DFT results

YSc$_2$ (#63) / DFT-r2SCAN / 400–700 nm absorption cross section per volume of a sphere in water in the small-particle limit 19 μm²/μm³ / 700–1350 nm absorption cross section per volume of a sphere in water in the small-particle limit 5.8 μm²/μm³
Y$_2$Cu$_4$SnGe$_3$ (#115) / DFT-r2SCAN / 400–700 nm absorption cross section per volume of a sphere in water in the small-particle limit 14 μm²/μm³ / 700–1350 nm absorption cross section per volume of a sphere in water in the small-particle limit 6.0 μm²/μm³
SrY2Se3 (Immm) / r²SCAN+rVV10 / 400–700 nm absorption cross section per volume of a sphere in water in the small-particle limit 27 μm²/μm³ / 700–1350 nm absorption cross section per volume of a sphere in water in the small-particle limit 23 μm²/μm³
CaPtBi (#62) / DFT-r2SCAN / 400–700 nm absorption cross section per volume of a sphere in water in the small-particle limit 15 μm²/μm³ / 700–1350 nm absorption cross section per volume of a sphere in water in the small-particle limit 5.7 μm²/μm³
Ba$_2$AgGa$_4$Sn$_3$ (#115) / DFT-r2SCAN / 400–700 nm absorption cross section per volume of a sphere in water in the small-particle limit 13 μm²/μm³ / 700–1350 nm absorption cross section per volume of a sphere in water in the small-particle limit 4.7 μm²/μm³
WNi$_2$Pt (#62) / DFT-r2SCAN / 400–700 nm absorption cross section per volume of a sphere in water in the small-particle limit 7.3 μm²/μm³ / 700–1350 nm absorption cross section per volume of a sphere in water in the small-particle limit 2.9 μm²/μm³
Zr$_8$ZnC$_4$ (#87) / DFT-r2SCAN / 400–700 nm absorption cross section per volume of a sphere in water in the small-particle limit 16 μm²/μm³ / 700–1350 nm absorption cross section per volume of a sphere in water in the small-particle limit 7.0 μm²/μm³
MgNi$_7$P$_2$ (#139) / DFT-r2SCAN / 400–700 nm absorption cross section per volume of a sphere in water in the small-particle limit 18 μm²/μm³ / 700–1350 nm absorption cross section per volume of a sphere in water in the small-particle limit 4.4 μm²/μm³
ZrRhCuAl (#216) / DFT-r2SCAN / 400–700 nm absorption cross section per volume of a sphere in water in the small-particle limit 12 μm²/μm³ / 700–1350 nm absorption cross section per volume of a sphere in water in the small-particle limit 6.8 μm²/μm³
NbW$_8$ (#139) / DFT-r2SCAN / 400–700 nm absorption cross section per volume of a sphere in water in the small-particle limit 11 μm²/μm³ / 700–1350 nm absorption cross section per volume of a sphere in water in the small-particle limit 4.7 μm²/μm³
Sr$_2$Cu$_2$Al (#15) / DFT-r2SCAN / 400–700 nm absorption cross section per volume of a sphere in water in the small-particle limit 35 μm²/μm³ / 700–1350 nm absorption cross section per volume of a sphere in water in the small-particle limit 4.8 μm²/μm³
ZrPdP (#62) / DFT-r2SCAN / 400–700 nm absorption cross section per volume of a sphere in water in the small-particle limit 12 μm²/μm³ / 700–1350 nm absorption cross section per volume of a sphere in water in the small-particle limit 5.1 μm²/μm³
Yb2FeAl3 (R-3m) / DFT-r2SCAN / 400–700 nm absorption cross section per volume of a sphere in water in the small-particle limit 18 μm²/μm³ / 700–1350 nm absorption cross section per volume of a sphere in water in the small-particle limit 4.8 μm²/μm³
SrZnGe (#194) / DFT-r2SCAN / 400–700 nm absorption cross section per volume of a sphere in water in the small-particle limit 15 μm²/μm³ / 700–1350 nm absorption cross section per volume of a sphere in water in the small-particle limit 3.3 μm²/μm³
Ag3Au2Zn8 (R-3m) / DFT-r2SCAN / 400–700 nm absorption cross section per volume of a sphere in water in the small-particle limit 12 μm²/μm³ / 700–1350 nm absorption cross section per volume of a sphere in water in the small-particle limit 3.4 μm²/μm³
Ca2AuZn7 (P-4m2) / DFT-r2SCAN / 400–700 nm absorption cross section per volume of a sphere in water in the small-particle limit 27 μm²/μm³ / 700–1350 nm absorption cross section per volume of a sphere in water in the small-particle limit 2.7 μm²/μm³
Zr$_2$CoZn$_3$ (#166) / DFT-r2SCAN / 400–700 nm absorption cross section per volume of a sphere in water in the small-particle limit 17 μm²/μm³ / 700–1350 nm absorption cross section per volume of a sphere in water in the small-particle limit 4.5 μm²/μm³
SmRhZn (#62) / DFT-r2SCAN / 400–700 nm absorption cross section per volume of a sphere in water in the small-particle limit 13 μm²/μm³ / 700–1350 nm absorption cross section per volume of a sphere in water in the small-particle limit 5.4 μm²/μm³
Ni$_8$BAs$_2$ (#12) / DFT-r2SCAN / 400–700 nm absorption cross section per volume of a sphere in water in the small-particle limit 18 μm²/μm³ / 700–1350 nm absorption cross section per volume of a sphere in water in the small-particle limit 5.3 μm²/μm³
In$_2$Ta$_3$S$_6$ (#155) / DFT-r2SCAN / 400–700 nm absorption cross section per volume of a sphere in water in the small-particle limit 8.9 μm²/μm³ / 700–1350 nm absorption cross section per volume of a sphere in water in the small-particle limit 2.2 μm²/μm³
YHfNi2P2 (P63/mmc) / DFT-r2SCAN / 400–700 nm absorption cross section per volume of a sphere in water in the small-particle limit 16 μm²/μm³ / 700–1350 nm absorption cross section per volume of a sphere in water in the small-particle limit 7.4 μm²/μm³
Zr2IrZn (Amm2) / DFT-r2SCAN / 400–700 nm absorption cross section per volume of a sphere in water in the small-particle limit 15 μm²/μm³ / 700–1350 nm absorption cross section per volume of a sphere in water in the small-particle limit 4.3 μm²/μm³
SrSbAs (#8) / r²SCAN+rVV10 / 400–700 nm absorption cross section per volume of a sphere in water in the small-particle limit 9.6 μm²/μm³ / 700–1350 nm absorption cross section per volume of a sphere in water in the small-particle limit 3.5 μm²/μm³
Sc$_6$SiBi$_2$ (#189) / DFT-r2SCAN / 400–700 nm absorption cross section per volume of a sphere in water in the small-particle limit 14 μm²/μm³ / 700–1350 nm absorption cross section per volume of a sphere in water in the small-particle limit 5.3 μm²/μm³